1. Al8N5P3 in P3m1, Pb substituting for Al (site 5 of 8), 4.17% Pb: WC mean density of states in a window of roughly ±0.4 eV centred on EF 0.058 states/eV per atom
2. Ba2ZrTaO6 in Cmmm, potassium-for-barium substitution, 1 in 6: DFT-PBEsol mean density of states in a window of roughly ±0.4 eV centred on EF 0.156 states/eV per atom
3. WSiC2 in P3m1, molybdenum-for-tungsten substitution (site 2 of 2), 1 in 8: DFT-PBEsol (remark: doubtful: the cells may differ in a second way, such as a distortion that only some of them made, so their differences needn't come from the stated change) mean density of states in a window of roughly ±0.4 eV centred on EF 0.359 states/eV per atom
4. InGaAsSb in P3m1, lead-for-indium substitution (next to 1 As and 3 Sb), 1 in 8: revTPSS mean density of states in a window of roughly ±0.4 eV centred on EF 0.126 states/eV per atom
5. HgIn in R-3m, under +2.4% of biaxial strain in the (0001) plane: DFT-r2SCAN mean density of states in a window of roughly ±0.4 eV centred on EF 0.405 states/eV per atom
6. BaPd2P2 in P4/mmm: rSCAN mean density of states in a window of roughly ±0.4 eV centred on EF 0.290 states/eV per atom
7. TaNbC2 in P4/mmm: vdW-DF mean density of states in a window of roughly ±0.4 eV centred on EF 0.341 states/eV per atom
8. Si4GeC in Pm: DFT-PBEsol (remark: doubtful) mean density of states in a window of roughly ±0.4 eV centred on EF 0.189 states/eV per atom
9. NbWSe2Te2 in P-6m2, antimony-for-tellurium substitution, 25% Sb: r2SCAN+rVV10 mean density of states in a window of roughly ±0.4 eV centred on EF 0.386 states/eV per atom
10. Ta5B6 in Cmmm, nitrogen-for-boron substitution (site 3 of 3), 8.33% N: DFT-r2SCAN mean density of states in a window of roughly ±0.4 eV centred on EF 0.262 states/eV per atom
11. IrPtO4 in P-3m1, under -1.6% of biaxial strain in the (0001) plane: PBE+D3(BJ) mean density of states in a window of roughly ±0.4 eV centred on EF 0.382 states/eV per atom
12. TiTaSi2 in P-6m2, Hf substituting for Ta, 1 in 9: DFT-r2SCAN mean density of states in a window of roughly ±0.4 eV centred on EF 0.456 states/eV per atom